Computed values

| compound | space group | method | remark | result |
|---|---|---|---|---|
| BaBi2O5 | #63 | DFT-r2SCAN | has imaginary modes; may be too low, without LO-TO splitting | ω_max 510 1/cm |
| orthorhombic In2O12W3 | - | DFT-r2SCAN | - | ω_max 1032 1/cm; centroid of the phonon DOS 375 1/cm; Debye temperature from the mean phonon frequency 720 K; width of the widest forbidden frequency range between phonon bands 428 1/cm; ZPE 69.8 meV/atom; specific heat capacity at constant volume c_V (T = 298 K) 0.326 J g⁻¹ K⁻¹ |
| Ba3MnO9Ta2 | #164 | r²SCAN+U | - | ω_max 825 1/cm; frequency of the highest longitudinal optical (LO) mode at the Γ point 816 1/cm; centroid of the phonon DOS 293 1/cm; Debye temperature from the mean phonon frequency 561 K; width of the widest forbidden frequency range between phonon bands 50 1/cm; ZPE 54.4 meV/atom |
| Cd2FeGeO4 | P1 | r²SCAN+U | - | ω_max 738 1/cm; frequency of the highest longitudinal optical (LO) mode at the Γ point 735 1/cm; centroid of the phonon DOS 280 1/cm; Debye temperature from the mean phonon frequency 537 K; width of the widest forbidden frequency range between phonon bands 195 1/cm; ZPE 52.1 meV/atom |
| Al2K2O7Sb2 | #164 | DFT-r2SCAN | - | ω_max 1021 1/cm; frequency of the highest longitudinal optical (LO) mode at the Γ point 1021 1/cm; centroid of the phonon DOS 356 1/cm; Debye temperature from the mean phonon frequency 683 K; width of the widest forbidden frequency range between phonon bands 140 1/cm; ZPE 66.2 meV/atom |
| Ba3O9W2 | #167 | DFT-r2SCAN | - | ω_max 866 1/cm; centroid of the phonon DOS 321 1/cm; Debye temperature from the mean phonon frequency 616 K; width of the widest forbidden frequency range between phonon bands 111 1/cm; ZPE 59.7 meV/atom; specific heat capacity at constant volume c_V (T = 298 K) 0.298 J g⁻¹ K⁻¹ |
| AgBa2O6Pt | #87 | DFT-r2SCAN | may be too low, without LO-TO splitting | ω_max 587 1/cm |
| FeO8P2Zn2 | #2 | r²SCAN+U | - | ω_max 1291 1/cm; frequency of the highest longitudinal optical (LO) mode at the Γ point 1285 1/cm; centroid of the phonon DOS 457 1/cm; Debye temperature from the mean phonon frequency 877 K; width of the widest forbidden frequency range between phonon bands 302 1/cm; ZPE 85.1 meV/atom |
| AgCuIn2Se4 | #82 | r²SCAN+rVV10 | may be too low, without LO-TO splitting | ω_max 225 1/cm |
| Mn2O5Y | #55 | r²SCAN+U | - | ω_max 724 1/cm; frequency of the highest longitudinal optical (LO) mode at the Γ point 722 1/cm; centroid of the phonon DOS 392 1/cm; Debye temperature from the mean phonon frequency 753 K; width of the widest forbidden frequency range between phonon bands 0 1/cm; ZPE 73.0 meV/atom |
| AlBa2O5Y | #14 | DFT-r2SCAN | - | ω_max 813 1/cm; frequency of the highest longitudinal optical (LO) mode at the Γ point 810 1/cm; centroid of the phonon DOS 305 1/cm; Debye temperature from the mean phonon frequency 585 K; width of the widest forbidden frequency range between phonon bands 43 1/cm; ZPE 56.8 meV/atom |
| B5IMg8N10 | #74 | DFT-r2SCAN | - | ω_max 1876 1/cm; frequency of the highest longitudinal optical (LO) mode at the Γ point 1871 1/cm; centroid of the phonon DOS 515 1/cm; Debye temperature from the mean phonon frequency 987 K; width of the widest forbidden frequency range between phonon bands 597 1/cm; ZPE 95.7 meV/atom |
| As2Mg | #98 | DFT-r2SCAN | - | ω_max 317 1/cm; frequency of the highest longitudinal optical (LO) mode at the Γ point 317 1/cm; centroid of the phonon DOS 180 1/cm; Debye temperature from the mean phonon frequency 345 K; width of the widest forbidden frequency range between phonon bands 0 1/cm; ZPE 33.4 meV/atom |
| CrLaS3 | #62 | DFT-r2SCAN | - | ω_max 376 1/cm; frequency of the highest longitudinal optical (LO) mode at the Γ point 374 1/cm; centroid of the phonon DOS 213 1/cm; Debye temperature from the mean phonon frequency 409 K; width of the widest forbidden frequency range between phonon bands 0 1/cm; ZPE 39.7 meV/atom |
| Ca3NaO6Ru | #167 | DFT-r2SCAN | - | ω_max 684 1/cm; centroid of the phonon DOS 322 1/cm; Debye temperature from the mean phonon frequency 617 K; width of the widest forbidden frequency range between phonon bands 43 1/cm; ZPE 59.8 meV/atom; specific heat capacity at constant volume c_V (T = 298 K) 0.649 J g⁻¹ K⁻¹ |
| cubic antiperovskite Ca3OSi | - | DFT-r2SCAN | has imaginary modes; may be too low, without LO-TO splitting | ω_max 439 1/cm |